Calculated properties

According to rev-vdW-DF2//r2SCAN+rVV10, the etch step (*O)3SiF + HF(g) + HF(g) → (*O)2SiF2 + *OH + HF(g) (HF breaking the Si-O back bond, with a second HF as the proton's relay) on amorphous SiO2 terminated with free OH groups at 1.4 per nm² (at the Si that starts bonded to F at 1.58, O at 1.63, O at 1.63 and O at 1.65 Å, whose 1.65 Å bond breaks, 1.45 nm² cell) (remark: r2SCAN+rVV10 missed its lab check on barriers; a lower adsorbed state, with the proton already passed, may exist; a lower path may exist; one patch of a glass that a learned potential made; one site of one small amorphous model; other bonds change too; the surface is metastable, as it has a lower form) has a barrier height ΔE‡ above the adsorbed pre-reaction complex of 1.00 eV and a largest forward energy span between any two states of the reaction profile, including desorption of 1.00 eV.
According to ωB97M-V//r2SCAN+rVV10 with a CCSD(T) cluster correction, the reaction SiCl2(g) + Cl* → SiCl3* (insertion in a surface bond) at a surface Si atom on Cl-covered Si(001)-2×1, strained by −3.0% in its plane (2.22 nm² cell) (remark: not checked against measurements) has a ΔE‡ (from the adsorbed state) of 0.64 eV, a ΔETS with reactants at infinite separation as reference of 0.34 eV, an Ea,rev of 1.73 eV and an overall activation energy, largest rise from any state to a later one of 0.64 eV.